Computed values

| Crystal | Symmetry | Functional | Result |
|---|---|---|---|
| La4 P1 Sn1 Te2 | P2/m | r2SCAN+rVV10 | occupation n_5d per La atom 2.0; occupation n_4f per La atom 0.2; occupied La 4f band center relative to the Fermi level -1.98 eV; occupation n_5s per Sn atom 1.3; occupied Sn 5s band center relative to the Fermi level -6.85 eV; occupation n_5p per Sn atom 3.0 |
| Ba4 Np1 S6 | R3̄c | r2SCAN+rVV10 shifted to the HSE06 gap | n_o(589 nm) 2.29; refractive index at 589 nm for light polarized along c 2.32 |
| H3 Tb1 | P3̄c1 | DFT-r2SCAN | average volume of terbium atoms by Bader partitioning 15.2 Å^3; average volume of hydrogen atoms by Bader partitioning 7.9 Å^3 |
| Lu3Ru2Pd | P4/mmm | DFT-r2SCAN | ħω_p (intraband, unscreened) 4.68 eV; lowest of the three principal unscreened plasma energies 4.47 eV; lowest plasmon energy 11.75 eV; plasmonic FOM (−Re ε/Im ε) at 633 nm 0.33; absorptance averaged over the solar spectrum in the opaque limit 41 %; VLT (10 nm film) 37 % |
| Au12 Sr1 | I4/mmm | DFT-r2SCAN | N(E_F) 0.22 per eV per atom |
| HgAsS2 | C2 | DFT-HSE06 | calculated VBM–CBM gap 1.83 eV |
| LiCuThSe3 | Cmcm | DFT-r2SCAN | mean atomic volume 24.1 A^3/atom |
| Mn1 O6 Pu1 Ra2 | Fm3̄m | r2SCAN+U | mean atomic volume 14.7 A^3/atom |